Calculated properties

With PBEsol on HSE06 geometries, we obtain for Sc on Hf's site next to Zr on Hf's site in monoclinic HfO2 (P21/c) (charge 0, spin 1/2, about C1 symmetry, nucleus: Sc with 7 O at 2.06 to 2.33 Å, part of the defect, 2.19 Å from the atom with the most spin) (remark: not checked against measurements) a CQ(⁴⁵Sc) of -10.0 MHz.
With r2SCAN, we obtain for orthorhombic TiSi2 (Cmcm) (C49 structure, axes a < c < b, uniaxial tension along [001], other stresses relaxed) a strain energy at 1% tensile strain of 1.2 meV/atom, a strain energy at 2.5% tensile strain of 7.6 meV/atom, a strain energy at 5% tensile strain of 29.5 meV/atom, a strain energy at 7.5% tensile strain of 63.7 meV/atom, a strain energy at 10% tensile strain of 106.6 meV/atom and a strain energy at 12.5% tensile strain of 155.0 meV/atom.
With ωB97M-V//ωB97X-D3(BJ), we obtain for the gas-phase silylation reaction CuI + SiH2Cl2 → Cu(SiHCl2) + HI a quantum tunnelling correction factor at 100 °C from the Eckart model for the highest transition state of 1, a quantum tunnelling correction factor at 200 °C from the Eckart model for the highest transition state of 1, a quantum tunnelling correction factor at 300 °C from the Eckart model for the highest transition state of 1 and a quantum tunnelling correction factor at 400 °C from the Eckart model for the highest transition state of 1.
Calculations on decomposition of adsorbed CH2CO to adsorbed CH2 and adsorbed CO on the Rh(100) surface with r²SCAN+rVV10//rev-vdW-DF2 (remark: the same calculation in rev-vdW-DF2 missed its lab check) yield a forward activation barrier from the adsorbed reactant of 0.77 eV and an energy of the activated complex relative to the reactant in the gas phase of -1.86 eV.
With r²SCAN on r²SCAN+rVV10 geometries, we obtain for a surface N atom (bonded to 5 Ta, and to Ru of the adsorbate; 0.8 Å below the adsorbate-free surface's top heavy atom) beside intact adsorbed RuO4 on distorted cubic TaN(100) without adsorbates (coverage = 0.65/nm2) (remark: the thin slab distorts; the surface is metastable, as it has a lower form; partly dissociated, with a bond stretched by over 18%; may be in another magnetic state; a bond of the surface opens) a N Bader charge (ground state) of -1.65 e and a q_Bader(N) with the core hole (hole charge included) of -1.40 e.
Calculations on the etch step (*Ge)GeHCl2 + H2O(g) → *GeH + GeHCl2(OH)(g) (H2O breaking the last Ge-Ge back bond) on H-covered Ge(111) with one adatom bound to each topmost Ge (periodic slab with a lateral area of 1.25 nm²) with r²SCAN+rVV10 yield a ZPE correction to the activation energy from the adsorbed state of -0.03 eV, a ΔZPE (separated reactants → TS) of 0.02 eV, a zero-point energy correction to the adsorption energy prior to reaction of 0.04 eV and a zero-point energy correction to the reaction energy from separated reactants to separated products of -0.02 eV.
With r2SCAN, we obtain for C on O's site with added H near the interface of amorphous Al2O3 on β-Ga2O3(-201) (distance into β-Ga2O3 from interface 1: 0.8 Å) (remark: one site in one model; a metastable level in HSE06; the same calculation in HSE06 missed its lab check) an E(0/-1) − EV(β-Ga2O3) of 1.52 eV.
With ωB97X-D3(BJ), we obtain for the transition state of the gas-phase silylation Ir(Me-amd)(CO)2 + Si2H6 → Ir(SiH3)(CO)2 + SiH3N(C(CH3)(NCH3))(CH3) (singlet path, step 1 of 2; Me-amd: N,N'-dimethylacetamidinate) a r(Si–N) for the bond made in the reaction of 2.88 Å and a Mayer bond order of the Si–N bond formed in the reaction of 0.02.